rhombohedral GeSe, (11-20) facet, 21.5 Å thick layer; PBEsol; mean distance to the nearest neighbour: 2.585 Å; distance between the film's outermost nuclei: 19.51 Å; shortest distance between two atoms: 2.512 Å
Al2InGa3Sb6 (space group P31m), Si substituting for Ga, 1 in 9; PBEsol (remark: doubtful); substitution energy: 1.03 eV
Ti3GaAl2 (space group P2/m); MACE-MPA-0 (machine-learned potential); energy of formation: -0.44 eV per atom
SiO2 (space group Pna21); RPBE (remark: doubtful: it includes the strain energy of another functional's geometry); energy of formation: -2.54 eV per atom [expt.: SiO2 (cristobalite): formation enthalpy -909.5 kJ/mol (298 K, marked uncertain)]